Computed values

## N2H4 on hydroxyl-covered wurtzite ZnO(0001), bridging OH density 5.6 nm⁻², associative (non-dissociative) adsorption at 0.92 nm⁻²
r²SCAN+rVV10 results
remark: not checked against measurements; the slab has an unscreened polarization field; a bond of the surface opens
adsorption energy, negative when adsorption is favourable: -1.68 eV